DFT results

We ran r2SCAN on In2Y4O (I4/mmm, no. 139) and found that its imaginary part of the interband dielectric function at 0.5 eV is 19, its imaginary part of the interband dielectric function at 0.75 eV is 32, its imaginary part of the interband dielectric function at 1 eV is 34, its imaginary part of the interband dielectric function at 1.25 eV is 35, its imaginary part of the interband dielectric function at 1.5 eV is 24 and its imaginary part of the interband dielectric function at 2 eV is 13.
When MgNi (Pm-3m) is calculated with r2SCAN, the imaginary part of the interband dielectric function at 0.5 eV is 41, the imaginary part of the interband dielectric function at 0.75 eV is 30, the imaginary part of the interband dielectric function at 1 eV is 24, the imaginary part of the interband dielectric function at 1.25 eV is 21, the imaginary part of the interband dielectric function at 1.5 eV is 18 and the imaginary part of the interband dielectric function at 2 eV is 10.
We ran r2SCAN on GaCuPtNi (F-43m, no. 216) and found that its imaginary part of the interband dielectric function at 3 eV is 9.4 and its imaginary part of the interband dielectric function at 5 eV is 7.0.
When V4ZnInC2 (P-6m2) is calculated with r2SCAN, the imaginary part of the interband dielectric function at 0.5 eV is 42, the imaginary part of the interband dielectric function at 0.75 eV is 53, the imaginary part of the interband dielectric function at 1 eV is 37, the imaginary part of the interband dielectric function at 1.25 eV is 29, the imaginary part of the interband dielectric function at 1.5 eV is 22 and the imaginary part of the interband dielectric function at 2 eV is 27.
We ran r2SCAN on Mg2Pt2In (C2/c) and found that its imaginary part of the interband dielectric function at 0.5 eV is 83, its imaginary part of the interband dielectric function at 0.75 eV is 57, its imaginary part of the interband dielectric function at 1 eV is 42, its imaginary part of the interband dielectric function at 1.25 eV is 26, its imaginary part of the interband dielectric function at 1.5 eV is 17 and its imaginary part of the interband dielectric function at 2 eV is 13.
We ran r2SCAN on YIrAl4Si2 (P4/mmm) and found that its imaginary part of the interband dielectric function at 3 eV is 15 and its imaginary part of the interband dielectric function at 5 eV is 10.
When RhPdCoS4 (Imma, no. 74) is calculated with r2SCAN, the imaginary part of the interband dielectric function at 0.5 eV is 40, the imaginary part of the interband dielectric function at 0.75 eV is 20, the imaginary part of the interband dielectric function at 1 eV is 8.4, the imaginary part of the interband dielectric function at 1.25 eV is 8.6, the imaginary part of the interband dielectric function at 1.5 eV is 12 and the imaginary part of the interband dielectric function at 2 eV is 15.
We ran r2SCAN on NbAl (P21/m) and found that its imaginary part of the interband dielectric function at 0.5 eV is 40, its imaginary part of the interband dielectric function at 0.75 eV is 34, its imaginary part of the interband dielectric function at 1 eV is 30, its imaginary part of the interband dielectric function at 1.25 eV is 28, its imaginary part of the interband dielectric function at 1.5 eV is 26 and its imaginary part of the interband dielectric function at 2 eV is 23.